Computed values

PBEsol run on Nb5WC2N4 (space group Imm2), neutral Nb vacancy (site 3 of 3), 24-atom cell, from the pure elements finished: defect formation energy = 5.4 eV
PET-OMat-S (machine-learned potential) run on Sc3Rh2PdGa3 (space group P31m), neutral Rh-on-Ga antisite, 27-atom cell, from the pure elements finished: defect formation energy = 0.7 eV